DFT results

Formula  Symmetry  observed  Method  Spin moment of U [μB]
hexagonal UB2 (uranium boride)  P6/mmm  -  rev-vdW-DF2  0.00
tetragonal URu2Si2 (uranium ruthenium silicide)  I4/mmm  ordered moment = 0.03 μB (for U, low temperature ordered moment)  PBEsol  1.58